DFT results

Formula & Case & Theory & ¹³C hyperfine tensor eigenvalue with the smallest absolute value [MHz] & ¹³C hyperfine principal value A_2 (intermediate in magnitude) [MHz] & ¹³C hyperfine principal value A_zz (largest in magnitude) [MHz] & Part of the ¹³C hyperfine constant a_iso due to core-electron spin polarization [MHz] \\
\hline
cubic diamond (C) & Be–S defect pair (Be_{C}–S_{C}), charge -1, spin 1/2, about Cs symmetry, nucleus: C with 3 C at 1.50 to 1.54 Å and 1 S at 1.78 Å, 1.78 Å from the atom with the most spin & hybrid DFT (HSE06) & 154 & 154 & 183 & -8.07 \\